Formula & System & Theory & Remark & Core-level Zn 2p binding-energy shift (relative to its element's mean in the defect-free film, mean over 16 sites where that is Zn) [eV] & Core-level Zn 2p binding-energy shift (relative to its element's mean in the defect-free film, lowest of 16 sites where that is Zn) [eV] & Core-level Zn 2p binding-energy shift (relative to its element's mean in the defect-free film, highest of 16 sites where that is Zn) [eV] & Core-level Zn 2p binding-energy shift (relative to its element's mean in the defect-free film, mean over the 11 sites where it's bonded to 3 O and 1 H) [eV] & Core-level Zn 2p binding-energy shift (relative to its element's mean in the defect-free film, mean over the 4 sites where it's bonded to 4 O and 1 H) [eV] \\
\hline
In-Zn-O in the amorphous phase (In:Zn at. ratio 2:1) & nearest metal to an H on metal at interstitial H (charge -1) & LAK ΔSCF on r²SCAN geometries & not checked against measurements; a learned potential made the glass; without the cell's charged background, about 0.2 eV higher per unit of positive charge; some sites may ionize in a larger cell; some sites include a lasting rearrangement of the glass; most sites probably have a lower form & 0.04 & -0.43 & 0.50 & 0.08 & 0.00 \\